IrF6* dissociation to IrF5* + F* on CO/Ir(211) with 7.3 CO species/nm², 1.09 nm² surface supercell
functional: optB88-vdW//rev-vdW-DF2
remark: the same calculation in rev-vdW-DF2 missed its lab check on clean surfaces' barriers; the layer has a lower arrangement that the search missed; the barrier may be too high, as the path starts above the reactants' lowest state; the layer rearranges into a higher form than its reference, and a lower one may exist; any barrier to entering the layer is left out
transition-state energy relative to the gas-phase reactant: -2.15 eV